DFT results

crystal, symmetry, case, functional, ħω_p (Drude) [eV]
tetragonal ordered Mg₀.₂Cd₀.₈Cu, No. 123, -, "r2SCAN, from the optical spectrum", 8.40
hexagonal Re₆RuOs, No. 187, "wavelength: 633, thickness: 10", "r2SCAN, from the optical spectrum", 6.56
orthorhombic KTe₂, No. 44, -, "r2SCAN, from the optical spectrum", 3.88
rhombohedral Ti₆Ge₂N₉, No. 166, -, "r2SCAN, from the optical spectrum", 3.91
cubic Ti₁₆Co₁₃, No. 217, -, "r2SCAN, from the optical spectrum", 0.92
Ge4Mo3N9, Pm, -, "r2SCAN, from the optical spectrum", 1.54
CaHfH4, I41/amd, -, "r2SCAN, from the optical spectrum", 3.89
Ti3Ta3N7, R3, "wavelength: 633, thickness: 10", "PBEsol, from the optical spectrum", 2.88
cubic MgHfNi₄, No. 216, -, "r2SCAN, from the optical spectrum", 3.41
orthorhombic CsLaCuTe₃, No. 63, -, "r2SCAN, from the optical spectrum", 1.54
tetragonal Mg₂ZnGa, No. 140, -, "r2SCAN, from the optical spectrum", 5.96
cubic Hf₂₇N₂₆, No. 225, -, "r2SCAN, from the optical spectrum", 4.20